DFT results

triclinic lanthanum(III) hypophosphite [#2], hole-type charge carriers / r2SCAN+SOC / (PF/τ)_max (300 K): 5.8 ×10¹⁰ W/(m K² s) / (PF/τ)_max (600 K): 7.5 ×10¹⁰ W/(m K² s) / (PF/τ)_max (900 K): 7.3 ×10¹⁰ W/(m K² s)
BaSrAuP [F-43m], electrons / r2SCAN+SOC (remark: The undoped crystal's own electrons and holes change the coefficient by 10 μV/K or more up to 10¹⁹ per cm³ at 900 K, and the second set's often at heavier doping and lower temperature too. Those values hang on the gap, and on giving electrons and holes the same relaxation time. r2SCAN usually makes a gap too narrow. HSE06 gives these bands a gap of 0.91 eV) / (PF/τ)_max (300 K): 20 ×10¹⁰ W/(m K² s) / (PF/τ)_max (600 K): 54 ×10¹⁰ W/(m K² s) / (PF/τ)_max (900 K): 91 ×10¹⁰ W/(m K² s)
tetragonal Ag2MgSnTe4 [#121], hole-type charge carriers / r2SCAN+SOC (remark: The undoped crystal's own electrons and holes change the coefficient by 10 μV/K or more up to 10¹⁹ per cm³ at 600 K and up to 10¹⁹ at 900 K, and the second set's often at heavier doping and lower temperature too. Those values, of which some even have their sign reversed, hang on the gap, and on giving electrons and holes the same relaxation time. r2SCAN usually makes a gap too narrow. HSE06 gives these bands a gap of 0.64 eV) / maximum power factor per unit relaxation time (PF/τ) for Seebeck magnitudes ≥ 100 μV/K at 300 K: 5.6 ×10¹⁰ W/(m K² s) / maximum power factor per unit relaxation time (PF/τ) for Seebeck magnitudes ≥ 100 μV/K at 600 K: 20 ×10¹⁰ W/(m K² s)
tetragonal Cd2GeSiAs4 [#82], n-type carriers / HSE06+SOC / maximum power factor per unit relaxation time (PF/τ) for Seebeck magnitudes ≥ 100 μV/K at 300 K: 1.0 ×10¹⁰ W/(m K² s) / maximum power factor per unit relaxation time (PF/τ) for Seebeck magnitudes ≥ 100 μV/K at 600 K: 3.4 ×10¹⁰ W/(m K² s)
AgBi3S5 [C2/m], electrons / HSE06+SOC / (PF/τ)_max (300 K): 4.7 ×10¹⁰ W/(m K² s) / (PF/τ)_max (600 K): 9.8 ×10¹⁰ W/(m K² s) / (PF/τ)_max (900 K): 15 ×10¹⁰ W/(m K² s)
tetragonal PZT 75/25 [#107], hole-type charge carriers / HSE06+SOC / (PF/τ)_max (300 K): 7.0 ×10¹⁰ W/(m K² s) / (PF/τ)_max (600 K): 18 ×10¹⁰ W/(m K² s) / (PF/τ)_max (900 K): 32 ×10¹⁰ W/(m K² s)
orthorhombic Sr2SnS3 [#71], hole-type charge carriers / HSE06+SOC / (PF/τ)_max (300 K): 43 ×10¹⁰ W/(m K² s) / (PF/τ)_max (600 K): 75 ×10¹⁰ W/(m K² s) / (PF/τ)_max (900 K): 90 ×10¹⁰ W/(m K² s)
cubic Zn4P6N12Se [#217], n-type carriers / HSE06+SOC / (PF/τ)_max (300 K): 6.7 ×10¹⁰ W/(m K² s) / (PF/τ)_max (600 K): 21 ×10¹⁰ W/(m K² s) / (PF/τ)_max (900 K): 36 ×10¹⁰ W/(m K² s)